First-principles data

At the MACE-MPA-0 (machine-learned potential) level, tetragonal MnPtFe6 (P4/mmm) shows a volume of 12 Å^3/atom.

At the BLYP level, orthorhombic WMoRu5Ir (Amm2) (remark: doubtful: it includes the strain energy of another functional's geometry) shows a ΔE_f of -0.1 eV atom⁻¹.

According to PBE, monoclinic Pt6STe5 (Cm) ([100], [010] shear strain component = +5.4%) has a N(E) within ~0.4 eV of E_F of 0.466 states/eV per atom.

According to PBEsol, monoclinic MnCoGeSi (P2_1) (remark: doubtful) has a N(E) within ~0.2 eV of E_F of 0.911 states/eV per atom and a spin polarization near E_F of -13.25 %.

According to HSE06@PBE, orthorhombic strontium dihydride (SrH2) (Pnma) (lattice fixed to that of BaH2) has a theoretical band gap of 4.1 eV.

At the HSE06 level, wurtzite AlN (P63mc) shows a theoretical band gap of 5.3 eV. As measured, AlN (P63mc) has a band gap of 6.2 eV (wurtzite, 298 K).

At the RPBE level, monoclinic Ru5GeSi2 (P2/m) (biaxial ε_∥ = -1%, (100) plane) (remark: doubtful: the average over energy may be far from the value at the Fermi level itself, and can even change the other way) shows a N(E) within ~0.4 eV of E_F of 0.760 states/eV per atom.

At the MACE-MPA-0 (machine-learned potential) level, orthorhombic AuCuNiSn (Pmn2_1) shows a lowest q = 0 optical phonon frequency ν_opt (minus sign if imaginary) of 59.54 cm^-1.